DFT results

- AgPbSF in P4bm: hybrid DFT (HSE06) calculated band gap 2.4 eV